Computed values

When Ba2CrWO6 (#139) (at a temperature of 600 K) is calculated with r2SCAN+U, the frequency below which heat is carried (50%) is 74 cm-1 and the frequency below which heat is carried (90%) is 334 cm-1.
When LaEuI4 (#15) (at a temperature of 300 K) is calculated with r2SCAN+rVV10, the lattice thermal conductivity within one 100 nm grain (a) is 0.74 W/(m K), the lattice thermal conductivity within one 100 nm grain (b) is 0.44 W/(m K) and the lattice thermal conductivity within one 100 nm grain (c) is 0.67 W/(m K).
We ran DFT-r2SCAN on CaWO4 (I41/a) (at 600 K) and found that its cubic forces at classical thermal displacements percent of harmonic is 20, its four phonon percent of heat carrying phonons scattering is 11 and its tunnelling percent of conductivity is 29.
When monazite-type yttrium orthophosphate is calculated with DFT-r2SCAN, the mean phonon frequency (Y) is 174 cm-1, the mean phonon frequency (P) is 652 cm-1 and the mean phonon frequency (O) is 517 cm-1.